A Be-for-Al substitution in corundum (Al$_2$O$_3$) (q = 0, S = 1/2, approximately C1 symmetry) was studied in HSE, where its integrated spin density summed over all Al sites equals -0.02 electrons, its integrated spin density summed over all Be sites equals 0.00 electrons and its integrated spin density summed over all O sites equals 1.02 electrons.
Within ωB97M-V/SMD//B3LYP-D4, the aqueous cleavage of the Si-O bond of Si(NH2)(OH)2-OSiH3 (a cluster model of silicon oxynitride) by HO2⁻ (keeping its O-O bond) (3 additional explicit H₂O, etchant at 1 mol L⁻¹, associative reaction path) (remark: this method missed its lab check) is found to have a relative Gibbs energy of intermediate 3 (adduct, 25 °C, separated reactants = 0) of -2.9 kJ mol⁻¹, a G(TS4) − G(separated reactants) for Si-O cleavage at 25 °C of 33.6 kJ mol⁻¹ and a ΔG of the product complex vs. separated reactants (25 °C) of -24.1 kJ mol⁻¹.
A N-for-O substitution paired with interstitial Li in monoclinic HfO$_2$ (charge -1, spin 1/2, on the O site with 4 Hf at a mean 2.20 Å, about C1 symmetry, nucleus: O with 4 Hf at 2.10 to 2.27 Å, 2.22 Å from the atom with the most spin) was studied in r2SCAN on HSE06 geometries (remark: this charge is never the stable one), where its Voronoi spin population of the atom equals 0.079 electrons.
Sn-doped antipolar orthorhombic Pbca ZrO$_2$ with 6.25% of the cation sites occupied by Sn (ε$_{xx}$ = ε$_{yy}$ = +2% referred to the polar phase's (111) plane, this phase's own lowest-energy orientation, one SQS realization, Zr$_{30}$Sn$_2$O$_{64}$) was studied in HSE06 on r2SCAN+rVV10 geometries (remark: not checked against measurements), where its highest occupied energy level vs. that of the ferroelectric Pca2_1 film, aligned on the anions equals -0.04 eV and its conduction-band-minimum shift from the polar Pca21 film's value, anion-aligned equals -0.33 eV.
InSb (F-43m) with Si on 3.12% of the In sites (4.5×10²⁰ cm⁻³) (periodic array of neutral dopants, at the undoped r2SCAN+rVV10 lattice, no spin-orbit coupling) was studied in HSE06 on r2SCAN geometries (remark: not checked against measurements), where its change in VBM energy due to doping, with the host atom cores as reference equals -0.046 eV, its spectral weight P$_{Km}$(k) of the valence band edge state equals 98 %, its VBM weight on Si equals 0.2 %, its E$_C$(doped) − E$_C$(undoped) with the host cores aligned equals -0.179 eV, its unfolded weight at the conduction band edge E$_c$ equals 89 % and its proportion of the CBM wavefunction residing on Si equals 3.2 %.
Within GGA-PBEsol, HfO$_2$ (polar orthorhombic Pca2₁) doped with In on 6.25% of the cation sublattice and charge-balanced by vacancies on 1.56% of O sites (Hf$_{30}$In$_2$O$_{63}$ SQS (one configuration), (001) film strained biaxially by +2%, collective polarization reversal, anions crossing the cation planes, Pbcm-mediated) (remark: the same calculation in r2SCAN+rVV10 missed its lab check; real films switch at far lower fields) is found to have an E$_c$ (intrinsic, max. path slope, forward) of 19.4 MV/cm and an intrinsic coercive field from the maximum slope of the switching path, backward of 17.0 MV/cm.
the TiB$_2$/o-ZrO$_2$/TiB$_2$ stack in short circuit ((001)-oriented Pca2_1 film, Ti-terminated (0001) electrodes) (8 cation layers, mismatch taken up by straining the AlB$_2$-type TiB$_2$, abrupt interfaces, no domain walls, P = 0 taken at cubic fluorite) was studied in r2SCAN+rVV10 (remark: not checked against measurements; the film became distorted at an interface), where its fraction of the bulk out-of-plane polarization retained at the center of the film equals 92 %.
Si on Zn's site in Zn4SeS3 (P-43m) (an ordered alloy) was studied in HSE (remark: the host's gap may be too narrow), where its charge-state transition level (2+/0) referenced to the VBM equals 2.15 eV and its charge-state transition level (2+/0) under the CBM equals 0.89 eV.
One triplet O2 molecule in amorphous GeSe2 (at one cell's lowest site, centred 3.61 Å from the nearest atom of the undisturbed glass, closest contact O to Se 3.49 Å, at rest) was studied in r2SCAN+rVV10 (remark: a learned potential made the glass; the search can miss sites where the gas takes an electron or reacts), where its harmonic wavenumber ν̃ of the highest-frequency guest mode in a rigid glass matrix equals 1610 cm-1, its harmonic vibrational frequency of the guest's 2nd highest mode with the glass atoms frozen equals 70 cm-1, its rigid-host harmonic frequency ω of guest mode 3 (in descending order of frequency) equals 60 cm-1, its harmonic wavenumber ν̃ of the 4th highest guest mode in a rigid glass matrix equals 50 cm-1 and its harmonic wavenumber ν̃ of the 5th highest guest mode in a rigid glass matrix equals 40 cm-1.
Within RPBE on rescaled rev-vdW-DF2 geometries, inward diffusion of H at the W(100) surface (1.2 H atoms/nm², from its most stable site up to 2.15 Å deep to that 2.15 to 4.3 Å deep) (remark: the same calculation in rev-vdW-DF2 missed its lab check) is found to have an overall activation energy (no ZPE) of 0.41 eV.
The etch step (*Si)(*SiH)SiCl2 + HCl(g) → (*Si)SiCl3 + *SiH2 (HCl breaking the Si-Si chain bond; once the site has reacted with 1 HCl) on H/Si(110) at a coverage of one H on every top-layer Si atom (periodic slab with a lateral area of 1.25 nm²) was studied in HSE06-D3(BJ)//r2SCAN+rVV10 with a ωB97M-V cluster correction (remark: r2SCAN+rVV10 missed its lab check on barriers), where its barrier height ΔE‡ above the adsorbed pre-reaction complex equals 1.92 eV.
Within G0W0@ωB97X-D3(BJ)//ωB97X-D3(BJ), gaseous In(Me-amd) (name: (N,N'-dimethylacetamidinato)indium) is found to have an ionization energy of occupied level 1, counted from the highest, degenerate levels grouped of 7.6 eV.